Simulation summary

Crystal, Case, Method, Remark, Result
otherwise clean Si(001)-2×1, "reaction F* + H* → HF(g) (recombinative desorption) at neighbouring atoms of two dimers in one row (Si-F and Si-H), 2.36 nm² cell", transition-state theory on RPBE//r2SCAN+rVV10, r2SCAN+rVV10 missed its lab check on barriers; the products lie above the transition state, log10 k (k in s⁻¹) at 400 °C -5.5; log10 k (k in s⁻¹) at 600 °C -1.2; log10 k (k in s⁻¹) at 800 °C 1.5; log10 k (k in s⁻¹) at 1000 °C 3.3
amorphous SiO2 with 4.1 OH per nm², "reaction O-H* + O-Zr(NEtMe)3* → (O)2Zr(NEtMe)2* + HNEtMe (later ligand exchange; following O-H* + Zr(NEtMe)4 → O-Zr(NEtMe)3* + HNEtMe; the grafted Zr is bonded to one O of the surface), 1.45 nm² cell", transition-state theory on r2SCAN+rVV10, this method missed its lab check on barriers; may be largely strain; one patch of a glass that a learned potential made, log10 k (k in s⁻¹) at 100 °C 11.5; log10 k (k in s⁻¹) at 200 °C 11.9; log10 k (k in s⁻¹) at 300 °C 12.1; log10 k (k in s⁻¹) at 400 °C 12.2
"Si(001)-(2×1):H surface, apart from the reacting sites", "reaction F* + H* → HF(g) (recombinative desorption) at the two atoms of one dimer (Ge-F and Ge-H), 2.36 nm² supercell", transition-state theory on RPBE//r2SCAN+rVV10, r2SCAN+rVV10 missed its lab check on barriers, log10 k (k in s⁻¹) at 400 °C 1.0; log10 k (k in s⁻¹) at 600 °C 3.8; log10 k (k in s⁻¹) at 800 °C 5.6; log10 k (k in s⁻¹) at 1000 °C 6.8
otherwise H-covered 4H-SiC(11-20), "reaction PH2* → PH* + H* (decomposition of an adsorbed fragment; the group's H moves to a surface C atom that is bonded to its site) at two bonded surface atoms (Si-PH2 and bare C), 1.07 nm² cell", transition-state theory on ωB97M-V//r2SCAN+rVV10 with a CCSD(T) cluster correction, r2SCAN+rVV10 missed its lab check on barriers, log10 k (k in s⁻¹) at 1100 °C 9.3; log10 k (k in s⁻¹) at 1350 °C 9.9; log10 k (k in s⁻¹) at 1600 °C 10.3
otherwise clean GaN(10-10), "reaction Ga(CH3)2* + H* → GaCH3* + CH4(g) (elimination from an adsorbed fragment; the group's CH3 leaves with the other site's H) at two bonded surface atoms (Ga-H and N-Ga(CH3)2), 1.32 nm² cell", transition-state theory on rev-vdW-DF2//r2SCAN+rVV10, not checked against measurements, log10 k (k in s⁻¹) at 700 °C 2.5; log10 k (k in s⁻¹) at 900 °C 4.4; log10 k (k in s⁻¹) at 1100 °C 5.7
β-Si3N4(0001) with 6.0 NH2 and 6.0 NH per nm², "reaction N-H* + SiH(NMe2)3 → N-SiH(NMe2)2* + HNMe2 (first ligand exchange), 1.50 nm² cell", transition-state theory on rev-vdW-DF2//r2SCAN+rVV10, r2SCAN+rVV10 missed its lab check on barriers, log10 of the rate constant in s⁻¹ from the adsorbed state at 100 °C -5.9; log10 of the rate constant in s⁻¹ from the adsorbed state at 200 °C -2.0; log10 of the rate constant in s⁻¹ from the adsorbed state at 300 °C 0.5; log10 of the rate constant in s⁻¹ from the adsorbed state at 400 °C 2.3
hydrogen-terminated Ge(110) surface, "reaction H* + H* → H2(g) (recombinative desorption) at two bonded surface atoms (Ge-H and Ge-H), 1.36 nm² supercell", transition-state theory on rev-vdW-DF2//r2SCAN+rVV10, r2SCAN+rVV10 missed its lab check on barriers, log10 k (k in s⁻¹) at 300 °C -4.3; log10 k (k in s⁻¹) at 400 °C -1.6; log10 k (k in s⁻¹) at 500 °C 0.4
OH-terminated α-Al2O3(0001) with a bridging-OH coverage of 15.3 per nm², "reaction O-AlMe(OiPr)* → O-AlHMe* + Me2C=O (β-hydride elimination; following O-H* + AlMe2(OiPr) → O-AlMe(OiPr)* + CH4; the grafted Al is bonded to one O and one OH of the surface), 1.37 nm² supercell", transition-state theory on ωB97M-V//r2SCAN+rVV10, not checked against measurements; a lower path may exist; the products lie above the transition state, log10 k (k in s⁻¹) at 100 °C -16.9; log10 k (k in s⁻¹) at 200 °C -10.5; log10 k (k in s⁻¹) at 300 °C -6.2; log10 k (k in s⁻¹) at 400 °C -3.3